DFT results

[hybrid DFT (HSE06)] FeB-type titanium monosilicide (Pnma), +1% equibiaxial strain in (001), other strain components zero: calculated band gap = 0.00 eV; vs expt.: unstrained TiSi (Pnma): band gap 0 eV (metallic, no gap)
[hybrid DFT (HSE06)] InMnPtRh (F-43m): density of states within about 0.2 eV of the Fermi level = 0.214 states/eV per atom, spin polarisation near the Fermi level = 54.59 %, largest spin moment on one atom = 4.368 μB